First-principles data

r2SCAN+rVV10 predicts that Li(110) [Im-3m] on top of ZrGe2(021) [Cmcm] has a work per unit area to separate the interface into two free surfaces of 1.81 J m-2, a shortest nearest-neighbour distance across the interface of 2.51 Å and a work function of Li minus that of ZrGe2 of -1.55 eV. r2SCAN+rVV10 predicts that Fd-3m HfMo2(100) on C2/m CoGe(001) has a work per unit area to separate the interface into two free surfaces of 5.20 J m-2, a shortest nearest-neighbour distance across the interface of 2.43 Å and a work function of HfMo2 minus that of CoGe of -0.236 eV. r2SCAN+rVV10 predicts that R3m CsGeI3(11-20) on P21/c As2Se3(010) has a work per unit area to separate the interface into two free surfaces of 0.185 J m-2, a shortest nearest-neighbour distance across the interface of 3.54 Å and an interface dipole of -0.0229 eV. r2SCAN+rVV10 gives NbRu(110) [P4/mmm] on top of Cu(111) [Fm-3m] a work per unit area to separate the interface into two free surfaces of 3.87 J m-2, a shortest nearest-neighbour distance across the interface of 2.53 Å and a work function of NbRu minus that of Cu of -0.420 eV. r2SCAN+rVV10 predicts that P4/nmm BaZrN2(001) on Pnnm CaCl2(010) has a work per unit area to separate the interface into two free surfaces of 0.293 J m-2, a shortest nearest-neighbour distance across the interface of 3.21 Å and an interface dipole of -0.835 eV. r2SCAN+rVV10 predicts that Cu2SiSe3(010) [Cc] on top of Ge(110) [Fd-3m] has a work per unit area to separate the interface into two free surfaces of 1.69 J m-2, a shortest nearest-neighbour distance across the interface of 2.31 Å and an interface dipole of 0.229 eV. r2SCAN+rVV10 gives CaHI(001) [P4/nmm] on top of ZnCl2(010) [Pna21] a work per unit area to separate the interface into two free surfaces of 0.142 J m-2, a shortest nearest-neighbour distance across the interface of 3.65 Å and an interface dipole of -0.102 eV. r2SCAN+rVV10 predicts that GaAs(110) [F-43m] on top of Bi2MgO6(110) [P42/mnm] has a work per unit area to separate the interface into two free surfaces of 1.99 J m-2, a shortest nearest-neighbour distance across the interface of 1.74 Å and an interface dipole of -1.98 eV.